Computed values

Calculations on a Ga atom (bonded to 4 O; 3.77 Å from the defect) at an O vacancy with one H 2.1 Å away (charge -1; as H on metal; the missing O was bonded to 2 Ga and 1 Zn; the metals nearest to the vacant site are Ga at 1.4 Å, Ga at 1.4 Å, Zn at 1.9 Å, Ga at 3.8 Å and In at 3.8 Å) in low-density amorphous InGaZnO4 (5.24 g/cm³) with DFT (r2SCAN) (remark: such values missed their lab check; a learned potential made the glass; metals trap two of the electrons, and in HSE06 such forms are almost never as stable as charge +1) yield a nuclear quadrupole coupling constant C_Q of ⁷¹Ga of -15.3 MHz and a quadrupolar asymmetry parameter η_Q of 0.40.
With DD-PBE0 on HSE06 geometries, we obtain for Os substituting for Ga (Os_Ga) in alpha-gallium nitride (charge 0, spin 1/2, about Cs symmetry, nucleus: Ga with 4 N at 1.93 to 1.95 Å, 3.13 Å from the atom with the most spin, mean of 2 alike) a N↑ − N↓ in the atom's Voronoi cell of 0.012 electrons.
Calculations on gaseous Fe(CO)3(NCMe)⁻ (doublet, rearranged, anion of: (acetonitrile)tricarbonyliron) with ωB97X-D3(BJ) yield a Hirshfeld partial charge on iron of -0.07 e and a Hirshfeld spin on Fe of 1.07.
Calculations on one H atom on free-standing monolayer h-BN with a single B vacancy whose 3 rim atoms are replaced by O (at the transition state for passing through) with r2SCAN+rVV10 yield a highest harmonic vibrational frequency of the guest (sheet fixed) of 1675 cm⁻¹ and a wavenumber of the guest's 2nd highest vibration in the harmonic approximation (sheet immobilised) of 1012 cm⁻¹.
Calculations on a Ga atom (neighbours O at 1.82, 1.85, 1.85 and 1.92 Å; nearest metal In at 3.01 Å; 4.56 Å from the defect) at an O vacancy with one H 2.4 Å away (charge 0; as H on metal; the missing O was bonded to 2 In, 1 Ga and 1 Zn; the metals nearest to the vacant site are In at 2.0 Å, In at 2.1 Å, Ga at 2.2 Å, Zn at 2.5 Å and Zn at 3.6 Å) in amorphous In-Ga-Zn oxide (In:Ga:Zn = 1:3:2) with LAK on r2SCAN geometries (remark: not checked against measurements; a learned potential made the glass; the isotropic part lacks core polarization; this form is never the stable one in HSE06) yield an A_iso(⁶⁹Ga) of 126 MHz, a smallest-magnitude ⁶⁹Ga A-tensor principal value of 119 MHz, a principal value of A(⁶⁹Ga) with the second-largest magnitude of 120 MHz and a largest-magnitude principal value of the ⁶⁹Ga hyperfine tensor of 138 MHz.
Calculations on polar orthorhombic (Pca21) HfO2 with C on 1.56% of the anion sites and compensating vacancies on 1.56% of the O sites (stress-free, Hf32CO62 cell, single domain, axis 1 the long one and 3 along the polarization as counted from fluorite) with DFT (LDA) (remark: not checked against measurements) yield a second-order elastic constant C11 of 411 GPa, a second-order elastic constant C22 of 428 GPa, a second-order elastic constant C33 of 422 GPa, a second-order elastic constant C23 of 148 GPa, a second-order elastic constant C13 of 136 GPa and a second-order elastic constant C12 of 168 GPa.
With r2SCAN molecular dynamics, we obtain for the recoil ejection of Al from the surface of initially bare NiAl(110), then modified (added Cl: 4.3 per nm²) (kick along the outward normal to the Al atom, which has 6 Al-Ni, 4 Al-Al and 1 Al-Cl bonds to the surface and lies 1.92 Å below the highest atom, 0.92 nm² cell at 0 K, one trajectory after a recoil of 9.264 eV) a sphere-integrated magnetic moment on the Al after 6.7 fs of 0.00 Bohr magnetons, a sphere-integrated magnetic moment on the Al after 13.94 fs of 0.00 Bohr magnetons, a sphere-integrated magnetic moment on the Al after 22.16 fs of 0.00 Bohr magnetons, a sphere-integrated magnetic moment on the Al after 30.9 fs of 0.00 Bohr magnetons, a sphere-integrated magnetic moment on the Al after 40.14 fs of 0.00 Bohr magnetons and a sphere-integrated magnetic moment on the Al after 51.67 fs of 0.00 Bohr magnetons.
Calculations on S on C's site next to Si on C's site in C (Fd-3m) (charge -1, spin 1/2, about Cs symmetry, nucleus: C with 4 C at 1.50 to 1.57 Å, 1.5 Å from the atom with the most spin) with hybrid DFT (HSE06) yield a principal ¹³C hyperfine coupling constant of smallest magnitude of 34.5 MHz, an A(¹³C) principal value (second largest in magnitude) of 34.7 MHz, a largest-magnitude principal value of the ¹³C hyperfine tensor of 37.9 MHz and a core spin-polarisation contribution to the ¹³C Fermi contact term of 2.84 MHz.
With DD-r2SCAN, we obtain for Zn on Hf's site in HfSiO4 (I41/amd) (net spin 1 μB at charge -1 and 0 μB at charge -2) (remark: one charge is never the lowest (negative U); such values missed their lab check) an emission FWHM at 0 K for electron capture in charge state -1 of 0.62 eV.
With DFT (r2SCAN), we obtain for Al at the W(001)/TiN(001) coincidence interface (one solute atom per 0.80 nm², matched at 8:9 surface cells, rotated by 45°, TiN strained by -0.2% and -0.2%) (remark: this method missed its lab check; an idealized interface, with no sites tried inside the TiN) a free-surface minus interface segregation energy per solute atom (Rice-Wang, negative = embrittling), with the solute on the TiN fracture surface of 2.12 eV and a change in interfacial work of separation ΔW_sep per area, solute on the TiN side after fracture of 0.42 J/m^2.
Calculations on a substitutional Ga dopant next to a substitutional Ga dopant (Ga_Si–Ga_Si) in diamond cubic silicon (Fd-3m) (net spin 1 μB at charge -1 and 0 μB at charge -2) with HSE06 + one-dimensional multiphonon theory (remark: the pair isn't bound at some charges; other routes probably dominate; such values missed their lab check badly, and real capture can be far faster) yield a direct nonradiative multiphonon electron capture cross section at T = 300 K, initial charge state -1 of 1.4e-19 cm², a direct nonradiative multiphonon electron capture cross section at T = 150 K, initial charge state -1 of 7.1e-20 cm², a direct nonradiative multiphonon electron capture cross section at T = 450 K, initial charge state -1 of 1.7e-19 cm², an electron capture coefficient C_n at 300 K by direct multiphonon capture, initial charge state -1 of 2.9e-12 cm³/s and a local Arrhenius activation energy of the electron-capture cross-section σ_n at about 300 K, trap charge -1 before capture of 0.02 eV.
With r2SCAN+rVV10//rev-vdW-DF2, we obtain for the reaction Rh(cod)(Cp)* → Rh(cyclo[CH2CH2CHCHCH2CHCHCH])(Cp)* + H* on Rh(211) precovered with 7.3 CO per nm² (1.78 nm² cell, cod: 1,5-cyclooctadiene) (remark: the same calculation in rev-vdW-DF2 missed its lab check on clean surfaces' barriers; an adsorbate's ring lies on the surface, and has nearly left its metal; the barrier may be far too high, as the path may not begin at the reactant's lowest pose; the slab's lower magnetic state isn't used) a reaction barrier measured from the adsorbed reactant of 0.75 eV.
With rev-vdW-DF2, we obtain for an ordered monolayer of the thiol C12H26S (R-SH → RS* + ½ H2, R = dodecyl) on (0001) face of bare cobalt (5.44 molecules per nm², 2 per cell) a n(gauche) for the tail bonds of 0 per cell, an average number of molecule–surface bonds of 3 per molecule and an average S(molecule)–Co(surface) bond distance of 2.34 Å.
Calculations on HF/anatase-TiO2(001) (coverage 5.5 nm⁻², clean starting surface) (1.28 nm² cell) with r2SCAN+rVV10 (remark: a rebuilt layer, which a real surface needn't reach; from a provisional projection; the starting surface has a lower form) yield an initial-state average ICOHP of the back bonds to O left unbroken, for surface Ti that gains 1 added F neighbors of -4.56 eV and a ⟨ICOHP⟩ of intact Ti–O backbonds, after modification, surface Ti with 1 added F of -4.55 eV.
With DFT (r2SCAN), we obtain for an In atom (bonded to 6 O at 2.14 to 2.27 Å) in amorphous In2O3 (defect-free, quenched sample 7) (remark: such values missed their lab check, which had only other elements; a learned potential made the glass) a C_Q(¹¹⁵In) of 122 MHz and a quadrupolar asymmetry parameter η_Q of 0.77.
Calculations on interstitial As (As_i) in cubic ordered Ga0.25Al0.75P (P-43m) (an ordered alloy) with DD-RSH-CAM (remark: a lower state may be missing; this method missed its lab check) yield a charge-state transition level (+/−) referenced to the VBM of 1.62 eV and a charge-state transition level (+/−) under the CBM of 0.84 eV.
Calculations on Co substituting for Ga (Co_Ga) in beta-gallium oxide (on the 4i site with 6 O neighbours at a mean 2.00 Å) with DD-RSH-CAM (remark: less sure for a partly filled d or f shell; the host's gap may be too wide; this method missed its lab check) yield a charge-state transition level (+/0) referenced to the VBM of 1.54 eV, a charge-state transition level (+/0) under the CBM of 4.18 eV, a charge-state transition level (0/−) referenced to the VBM of 3.57 eV and a charge-state transition level (0/−) under the CBM of 2.15 eV.
Calculations on the F-43m AlSb host with selenium incorporated at 3.12% of the antimony lattice positions (5.4×10²⁰ cm⁻³) (periodic array of neutral dopants, at the undoped r2SCAN+rVV10 lattice, no spin-orbit coupling) with DFT (r2SCAN) (remark: not checked against measurements; its carriers are neither clearly free nor bound; the conduction band edge is ill-defined) yield a conduction band edge shift ΔE_c on doping (lowest split level) of -0.119 eV, an unfolded spectral weight of the lowest component of the split conduction band minimum of 51 %, an E(2nd-lowest split CBM level, doped) − E_CBM(undoped) of 0.070 eV and a spectral weight of the second-lowest CBM-derived level of 47 %.
Calculations on an O atom (neighbours Ga at 1.91 Å (which has 4 O), Zn at 1.94 Å (4 O), Zn at 1.99 Å (3 O), Zn at 2.13 Å (4 O); 2.28 Å from the defect) at an O vacancy (charge +2; the missing O was bonded to 1 Ga and 3 Zn; nearest metals Zn at 2.2 Å, Zn at 2.3 Å, Zn at 2.3 Å, Ga at 2.7 Å and Zn at 3.2 Å) in amorphous multicomponent oxide with In, Ga and Zn cations in a mole ratio of 1:1:2 with r2SCAN with a full core hole (remark: such values missed their lab check; a learned potential made the glass) yield a ΔE_onset (O K-edge XAS, relative to the same atom without the defect) of -0.07 eV and an O K-edge absorption centroid shift relative to the same atom without the defect of -0.27 eV.
With ωB97M-V//ωB97X-D3(BJ), we obtain for the post-reaction complex of the ligand exchange PtF6 + TiCl4 → PtClF5 + TiCl3F in the gas phase (triplet) (remark: not checked against measurements; strong spin-orbit coupling is left out) a relative enthalpy at 298 K (vs. separated reactants) of -241.0 kJ mol⁻¹.
Calculations on the aqueous cleavage of the Si-N bond of SiF3-N(SiH3)2 (a cluster model of silicon nitride) by H3PO4 (2 further explicit waters, etchant at 1 mol/L, associative path) with LC-ωPBE-D3(BJ)/SMD//B3LYP-D4 (remark: this method missed its lab check; ωB97M-V's Si-N barriers are far below those from measured etch rates) yield an activation free energy at 25 °C (largest rise from the reactants or any earlier minimum) of 39.7 kJ mol⁻¹ and a log10 of the reaction rate per bond in 1/s from the Eyring equation at 25 °C with 1 M etchant of 5.8.
With DFT (PBEsol), we obtain for a single Co adatom on Mo(110) with 0.25 ML Ga substituted into the top layer (remark: the same calculation in r2SCAN+rVV10 missed its lab check on metal adatoms; the added element's arrangement is assumed) an adatom binding energy relative to the free atom (negative = bound) of -4.913 eV.
Calculations on the reaction NiCp(NO)* → Ni(cyclo[CCHCHCHCH])(NO)* + H* on Si-terminated NiSi2(111) precovered with 5.2 CH3 per nm² (1.15 nm² cell) with harmonic transition-state theory on RPBE//rev-vdW-DF2 (remark: may be too fast, as any rise to the separated fragments isn't counted) yield a log10 γ (reaction probability per gas-phase collision with the surface, no blocking by the layer, 300 °C) of -20.7.
With hybrid DFT (HSE06), we obtain for Tc substituting for Al (Tc_Al) in α-alumina (R-3c) (charge +3, spin 1/2, about C1 symmetry, nucleus: Tc with 6 O at 1.76 to 1.97 Å, part of the defect and with the most spin) a N↑ − N↓ in the atom's Voronoi cell of 0.761 electrons, a s-projected spin magnetization within the atom's PAW sphere of 0.003 electrons, a local p-channel spin population (PAW-sphere projection) of 0.003 electrons, an integrated d spin density inside the atomic PAW sphere of 0.752 electrons and a f-electron spin density integrated over the atomic PAW sphere of 0.001 electrons.